First-principles data

Within DFT-PBE, the (110) face of PdPtFe₂ (space group P4/mmm) (3.8 Å film) is found to have a magnetic moment per atom of 1.76 μ_B/atom.
2H-CoBaO₃ was studied in AM05, where its magnetic moment per atom equals 0.20 μ_B/atom.